DFT results

r2SCAN+rVV10 run on triclinic Hg₈Cd₁₅SnSe₈S₁₆ (space group P1) finished: G = 13 GPa, elastic modulus (E) = 36 GPa
r2SCAN meta-GGA run on orthorhombic UZr₃C₄ (space group Cmmm) (remark: the magnetic order is undecided) finished: largest atomic magnetic moment = 0.38 μ_B, μ_0M_s = 0.00 T, magnitude of the spin polarization at the Fermi level = 0.00 %, energy gain of the FM state over the most stable alternative spin configuration = -2 meV per magnetic atom
r2SCAN meta-GGA run on orthorhombic MgTi₄C₂N₃ (space group Immm) finished: V/N = 10 Å³ per atom
PBE0 run on monoclinic Y₁₁ThTa₃TcO₂₈ (space group P2) finished: calculated band gap = 4.2 eV